First-principles data

## ScCu2Si2 (I4/mmm), (114) surface
r2SCAN results
electron work function: 4.36 eV

## Al3IrHf2(11-20) surface (No. 194)
PBEsol results
electron work function: 4.11 eV

## Fe3Si (Pm-3n), (110) surface
r2SCAN results
electron work function: 4.53 eV

## CuZr(0 0 1) surface (No. 129)
r2SCAN results
electron work function: 4.47 eV

## Al6Zn2Co(0 0 1) surface (No. 139), no spin
r2SCAN results
electron work function: 4.55 eV

## InIr3Ca2(10-17) surface (No. 166)
r2SCAN results
electron work function: 3.46 eV

## Ga4Au4Cs(1 1 0) surface (No. 87)
r2SCAN results
electron work function: 2.46 eV

## Al2GaZn(2 2 1) surface (No. 123)
r2SCAN+rVV10 results
electron work function: 4.15 eV

## Ti4SiC3(01-15) surface (No. 166)
r2SCAN results
electron work function: 3.67 eV

## CdAu6Y2(1 1 0) surface (No. 139)
PBEsol results
electron work function: 4.09 eV

## Ba2ZnTaO6 (Fm-3m), (111) surface
r2SCAN+rVV10 results
electron work function: 4.93 eV

## Au5ZrSc4(1 1 0) surface (No. 12)
r2SCAN results
electron work function: 3.54 eV

## Ga10Sr4Ge13(1 0 0) surface (No. 217)
r2SCAN results
electron work function: 3.60 eV

## Ni4SiB(0 0 1) surface (No. 125), no spin
r2SCAN results
electron work function: 4.89 eV

## Zr5Mo (C2/m), (010) surface
r2SCAN results
electron work function: 4.00 eV

## Al5Sc2Si(1 1 1) surface (No. 123)
r2SCAN+rVV10 results
electron work function: 4.11 eV

## MoNb5B12(10-16) surface (No. 191)
r2SCAN results
electron work function: 4.43 eV

## β-Ta(2 0 1) surface (No. 136)
r2SCAN results
electron work function: 3.95 eV
expt.: Ta (Im-3m): work function = 4.19 eV (thermionic)

## In2Cu2Pd5(3 0 1) surface (No. 123)
r2SCAN results
electron work function: 4.70 eV

## BaPt5 (P6/mmm), (21-31) surface
r2SCAN results
electron work function: 4.26 eV

## Sn2ThN(1 0 2) surface (No. 129)
r2SCAN+rVV10 results
electron work function: 3.70 eV

## Mg6GeSb(1 0 3) surface (No. 129)
r2SCAN+rVV10 results
electron work function: 2.99 eV

## Sc3S4(1 0 1) surface (No. 12)
r2SCAN results
electron work function: 3.68 eV

## ZrDyB4(10-13) surface (No. 191)
r2SCAN results
electron work function: 3.10 eV

## Ga4Mg2Li(1 0 7) surface (No. 139)
r2SCAN results
electron work function: 3.79 eV

## GaPtS(0 0 1) surface (No. 14)
r2SCAN results
electron work function: 5.31 eV

## MoZrHf2O(1 1 2) surface (No. 123)
PBEsol results
electron work function: 3.55 eV

## CuDySi(0001) surface (No. 194)
r2SCAN results
electron work function: 2.07 eV

## Re6W2B(01-12) surface (No. 164)
r2SCAN results
electron work function: 4.93 eV

## Sr3Ge2P2(1 0 -1) surface (No. 11)
r2SCAN+rVV10 results
electron work function: 2.75 eV

## Mn3Al22C14 (P2/c), (100) surface
r2SCAN results
electron work function: 3.71 eV

## MgPtGe (Pnma), (210) surface
r2SCAN results
electron work function: 4.27 eV